r2SCAN run on Bi2ZnO6 [P-31m] finished: volume = 13 Å³/atom
r2SCAN run on MgCuAu6 [P4/mmm] finished: volume = 17 Å³/atom
r2SCAN+rVV10 run on C14H17N5O [P-1] finished: volume = 9 Å³/atom
r2SCAN+rVV10 run on CaAl2Se4 [I422] finished: volume = 25 Å³/atom